{"formula": "hydroxylated monoclinic HfO2(-111), with 2.3 terminal OH, 2.3 bridging OH and 2.3 H2O per nm²", "case": "surface Hf atom (bonded to 7 O, and to O of the adsorbate; 2.3 Å below the adsorbate-free surface's top heavy atom) beside adsorbed atomic O, coverage 0.76 per nm²", "xc": "HSE06 ΔSCF on r²SCAN+rVV10 geometries", "remark": "its lab check passed, but had no case like this; less sure for a transition metal in a compound", "ΔBE(Hf 4f7/2) vs. the substrate peak [eV]": 0.31}